r2SCAN+rVV10 predicts that the reaction O-BEt2* + O3 → O-BEt(OOOEt)* (oxidant's insertion; following O-H* + BEt3 → O-BEt2* + C2H6; the grafted B is bonded to one O of the surface) on α-cristobalite SiO2(101) with 4.9 single silanols per nm² (1.63 nm² cell) (remark: not checked against measurements; a state may be no true minimum; an electron probably moves on adsorption; the surface has already gained unpaired spins) has an energy of adsorption before reaction, with negative values for bound states of -1.01 eV.